{"compound": "HfPt6Cu", "space_group": "P4/mmm", "system": "neutral Pt-on-Cu antisite, 32-atom cell, from the pure elements", "method": "PET-MAD-S 1.6 (machine-learned potential)", "energy of formation [eV]": 0.90}
{"compound": "MgLaAg2", "space_group": "P63/mmc, #194", "method": "PET-OMat-S (machine-learned potential)", "atomic volume [Å³ per atom]": 24.4}
{"compound": "SrOs2O6", "space_group": "P-31m", "system": "(10-11) surface, 6.8 Å film", "method": "r2SCAN+D3(BJ)", "electron affinity χ [eV]": 3.87}
{"compound": "CaPdO3", "space_group": "P6322, #182", "method": "GGA-PBEsol", "remark": "doubtful", "CBM effective mass [mₑ]": 2.06}
{"compound": "YAgPd6O8", "space_group": "Pm-3, #200", "system": "neutral H interstitial (H_i), 32-atom cell, from the pure elements", "method": "DFT-LDA", "remark": "doubtful: it includes the strain energy of another functional's geometry", "energy of formation [eV]": 0.16}
{"compound": "HfNb2Si2C5", "space_group": "Cm, #8", "method": "GGA-PBEsol", "lattice constant a [angstrom]": 5.663, "lattice parameter b [angstrom]": 3.270, "c-axis lattice parameter [angstrom]": 13.99}
{"compound": "L12 Ni3Fe", "space_group": "Pm-3m, #221", "system": "Hf on the Fe site (Hf_Fe), 1 in 8", "method": "PBEsol+DMFT", "maximum PM-phase persistent d-shell moment [μB]": 2.620, "largest unscreened (instantaneous) d-shell local moment [μB]": 2.812}
{"compound": "WCr2", "space_group": "Fd-3m, #227", "system": "neutral Cr vacancy (V_Cr), 24-atom cell, Cr-rich", "method": "AM05", "remark": "doubtful: it includes the strain energy of another functional's geometry", "energy of formation [eV]": 2.06}
{"compound": "Sc6In2N", "space_group": "Fm-3m, #225", "system": "neutral Kr interstitial (Kr_i), 36-atom cell, from the pure elements", "method": "GGA-PBEsol", "energy of formation [eV]": 5.50}
{"compound": "Mg6PtAg2", "space_group": "P-3m1, #164", "method": "MS-PBEl", "remark": "doubtful: it includes the strain energy of another functional's geometry", "formation energy [eV/atom]": -0.32}
{"compound": "Mg4Zr4Pd3Pt5", "space_group": "Cm, #8", "method": "r2SCAN+SOC", "remark": "doubtful: it includes the strain energy of another functional's geometry", "formation energy [eV/atom]": -0.90}
{"compound": "SrCoGe2O6", "space_group": "C2/c", "system": "(001) surface, 5.3 Å film", "method": "r²SCAN", "ionization potential [eV]": 5.13}